{"formula": "Na2ScSbSe4", "sg": "P2/m", "case": "Sn substituting for Sb, 1 in 4", "xc": "DFT (PBEsol)", "remark": "doubtful", "net spin magnetization integrated over the cell [μB]": 0.190, "maximum spin magnetic moment on a single atom [μB]": 0.033}